Simulation summary

Calculations on the (11-20) surface of BaAu2 [P6/mmm, no. 191] (t_film = 12.0 Å) with LDA (remark: doubtful: it includes the strain energy of another functional's geometry) yield a surface energy of 0.8 J/m2.
With PBE+D3(BJ), we obtain for the (100) surface of KLaC2O6 [Pmn2_1, no. 31] (t_film = 10.2 Å) (remark: doubtful: it includes the strain energy of another functional's geometry) a surface energy of 0.9 J/m2.
With PBE, we obtain for the (11-20) surface of AlTaCSi [R3m, no. 160] (t_film = 4.6 Å) a surface energy of 1.9 J/m2.
Calculations on the (001) surface of CsI [Fm-3m] (3.8 Å film) with PBE (remark: doubtful: it includes the strain energy of another functional's geometry) yield a surface energy of 0.1 J/m2.